DFT results

| Crystal | Space group | System | Theory | Remark | Result |
|---|---|---|---|---|---|
| orthorhombic ScNiAlO<sub>4</sub> | Imma | neutral Sc vacancy (V<sub>Sc</sub>), 28-atom cell, from the pure elements | N12 | not the ground state; doubtful: it includes the strain energy of another functional's geometry | formation energy 10.60 eV |
| cubic Sc<sub>3</sub>AlO | Pm-3m | - | HISS | - | density of states within about 0.4 eV of the Fermi level 0.578 states/eV per atom |
| tetragonal Mn<sub>2</sub>Ni<sub>3</sub>Cu | P4/mmm | - | MACE-MPA-0 (machine-learned potential) | - | volume 12.2 Å³/atom |
| inverse Heusler Fe<sub>2</sub>CoSi | - | - | mBEEF | - | density of states within about 0.4 eV of the Fermi level 0.417 states/eV per atom; spin polarisation near the Fermi level 32.93 %; largest spin moment on one atom 2.768 μB |
| monoclinic Hf<sub>4</sub>ZrS<sub>10</sub> | C2/m | - | HSE06+D3 | - | theoretical smallest direct gap 1.930 eV |
| Hf3Ti2Se8Te2 | - | Sb substituting for Se (site 1 of 8) in a sheet, 1 in 16 | DFT (LDA) | doubtful: it includes the strain energy of another functional's geometry | substitution energy 2.03 eV |
| ScTi2Ru3 | P4/mmm | (110) surface, 8.7 Å film | DFT-r2SCAN | - | surface energy 2.56 J/m2 |
| (100)-oriented Pb3SSeTe surface | C2/m | slab thickness = 13.0 Å | optB86b-vdW | doubtful: it includes the strain energy of another functional's geometry | surface energy 0.49 J/m2 |